Simulation summary

* pre-reaction complex of the gas-phase ligand exchange VOCl3 + AlH3 → VH(O)Cl2 + AlH2Cl, 2S+1 = 1: ωB97M-V//ωB97X-D3(BJ) (remark: not checked against measurements) H(298 K) − ΣH(free reactants, 298 K) -61.0 kJ/mol